Simulation summary

Compound & Symmetry & System & Method & Remark & Result \\
\hline
3C-carborundum & F-43m & boron at an interstitial site & DD-RSH-CAM + a hydrogenic model with r2SCAN's band mass & a lower state may be missing; this method missed its lab check & donor level (+/0) above Ev 2.40 eV; donor level (+/0) below Ec 0.04 eV \\
m-hafnium(IV) oxide & - & oxygen vacancy, at the O site with 4 Hf neighbors (average distance 2.20 Å), spin moment 1 μB in the -1 charge state and 2 μB in the -2 charge state & HISS & the spin is unsure; this method missed its lab check & double acceptor level (−/2−) above Ev 6.43 eV; double acceptor level (−/2−) below Ec 0.15 eV \\
β-trisilicon tetranitride & - & nitrogen on the silicon site, N↑ − N↓ equivalent to 1 μB at q = 0 and 0 μB at q = -1, higher-lying local minimum at q = -1 & HISS & this method missed its lab check & acceptor level (0/−) above Ev 2.73 eV; acceptor level (0/−) below Ec 3.90 eV \\
P_Se + V_Se (same atomic plane) in a free-standing 2H-WSe2 ML & - & - & rev-vdW-DF2 & depends on the cell's size; such values missed their lab check & donor level (+/0) above Ev -0.28 eV; donor level (+/0) below Ec 1.88 eV; absolute (+1/0) transition level (vacuum level = 0) -5.59 eV \\
elemental silicon & - & monovacancy adjacent to lithium at an interstitial site, μ_tot(q = +1) = 2 μB, μ_tot(q = 0) = 3 μB & DFT (r2SCAN) & the spin is unsure; this method missed its lab check & donor level (+/0) above Ev 0.00 eV; donor level (+/0) below Ec 0.77 eV \\
indium gallium zinc oxide & P2/m & zinc on the indium site, ordered cation distribution, stable (not metastable) configuration for each charge state & hybrid DFT (HSE06) & its two charges lie on unlike sites or axes; not checked against measurements & acceptor level (0/−) above Ev 0.53 eV; linear pressure coefficient of ε(0/-1) − E_VBM 0 meV/GPa; linear pressure coefficient of E_CBM − ε(0/-1) 23 meV/GPa \\
2H-tungsten(IV) sulfide & - & magnesium replacing tungsten & G₀W₀@r2SCAN + r2SCAN+rVV10 relaxation energies & a doubtful quasiparticle; not converged with the cell's size; not checked against measurements & double acceptor level (−/2−) above Ev 0.99 eV \\